DFT results

Eu$_{2}$Cu(SO$_{4}$)$_{2}$(TeO$_{3}$)$_{2}$ (010) (P$\bar{1}$, triclinic), terminated by O over O and EuSO$_{2}$Te
functional: r2SCAN meta-GGA
tensile surface stress averaged over directions: 0.0 N/m